DFT results

cubic Cu (#225), atomic boron adsorbed on the (111) surface, unreconstructed, with the B step (close-packed, with a triangular microfacet), on the vicinal (332) surface with terraces 11.7 Å wide, one B per 7.6 Å of step, with B at the step, bonded to 1 Cu of the step's edge, 1 Cu of the terrace and 2 Cu of the step's foot by DFT (PBEsol) (remark: not checked against measurements; on a coarse k-mesh; may be a saddle) => relative energy (lowest-energy step site set to zero) 0.26 eV
hexagonal Ru (#194), atomic iodine adsorbed on the (0001) surface, non-reconstructed (01-19) vicinal with terraces of mean width 10.5 Å bounded alternately by A and B steps, I decorating the close-packed A step (square-faceted riser) at a line density of 1 per 8.1 Å, hcp hollow site with 2 step-edge and 1 terrace Ru neighbors by DFT (PBEsol) (remark: not checked against measurements; on a coarse k-mesh; may be a saddle) => relative energy (lowest-energy step site set to zero) 0.19 eV